Computed values

With r2SCAN+SOC, we obtain for CdZnSe2 (space group R3m) an intrinsic electrical conductivity divided by the relaxation time at 600 K of 6.4e-05 ×10¹⁸ per Ω m s and an intrinsic electrical conductivity divided by the relaxation time at 900 K of 0.0047 ×10¹⁸ per Ω m s.
With r²SCAN, we obtain for yttrium oxytelluride (space group I4/mmm) a volume of 19.2 Å3/atom.
Calculations on Ca2NiSbO6 (space group P-1) with r2SCAN+U and HSE06 yield a static dielectric constant ε0 of 15.4.
Calculations on mobile electrons in Ba2CuO2Cl (space group R-3m) with HSE06+SOC yield a maximum power factor per unit relaxation time (PF/τ) at 300 K of 16 ×10¹⁰ W/(m K² s), a maximum power factor per unit relaxation time (PF/τ) at 600 K of 33 ×10¹⁰ W/(m K² s) and a maximum power factor per unit relaxation time (PF/τ) at 900 K of 44 ×10¹⁰ W/(m K² s).
Calculations on Bi 4f core electrons in Aurivillius-phase strontium bismuth tantalate (space group Cmc21) (reference: bismuth, in space group 166) with r²SCAN yield a core-level-to-VBM binding energy difference of 156.93 eV, a core-level ΔEb of -0.07 eV, an initial-state BE shift of -1.37 eV and a final-state contribution to the CLS of 1.29 eV.
Calculations on Li3Al(BO3)2 (space group P-1) (at 600 K) with r²SCAN yield a κL,a of 3.8 W/mK, a lattice thermal conductivity along the b axis of 2.1 W/mK and a LTC along the c-axis of 2.5 W/mK.
Calculations on rubidium tetrafluoroaurate (space group I4/mcm) with r²SCAN yield an electronic dielectric constant of 2.24, an ionic contribution to the dielectric constant of 2.01, a refraction index of 1.50, a birefringence of 0.053, a normal-incidence reflectance below the band gap of 0.040 and an αe of 7.96 Å³ per formula unit.
With r2SCAN+rVV10, we obtain for NH4Gd(C2O4)2·H2O (space group P2/c) an rms atomic displacement of nitrogen per Cartesian direction at 298 K of 0.169 Å, an rms atomic displacement of hydrogen per Cartesian direction at 298 K of 0.211 Å, an rms atomic displacement of gadolinium per Cartesian direction at 298 K of 0.099 Å, an rms atomic displacement of carbon per Cartesian direction at 298 K of 0.116 Å and an rms atomic displacement of oxygen per Cartesian direction at 298 K of 0.142 Å.